Q: What does DFT-HSE06 give for WS3 (Amm2, no. 38)?
A: The theoretical minimum direct band gap is 1.98 eV and the theoretical band gap including spin-orbit coupling is 1.44 eV.

Task: estimate the PBE0 result for CaHfTa2O8 (P2).
Answer: enthalpy of formation -3.24 eV/atom